DFT results

Formula, Case, Functional, Remark, ²⁹Si isotropic hf coupling (Axx + Ayy + Azz)/3 [MHz], Anisotropic part b of the silicon-29 hyperfine interaction (where A∥ = a + 2b) [MHz]
Si (silicon), "antimony-nitrogen pair (Sb_Si–N_i), charge +1, spin 1/2, about Cs symmetry, nucleus: Si with 1 N at 1.73 Å and 2 Si at 2.29 Å, with the most spin", PBEsol on HSE06 geometries, sensitive to the k-mesh; the isotropic part lacks core polarization, -89.7, -33.0